Computed values

- aqueous-phase ligand exchange [Cu(H2O)4]⁺ + C2H3O2⁻ → [Cu(C2H3O2)(H2O)] + 3 H2O, ligand, in any protonation state: acetate: ωB97M-V/SMD//B3LYP-D4 with 12 explicit outer waters plus a DLPNO-CCSD(T) correction found without them (remark: the same calculation in ωB97M-V/SMD missed its lab check; the method's mean absolute error on like measurements is 2.3 log units) log K for binding at 25 °C 5.8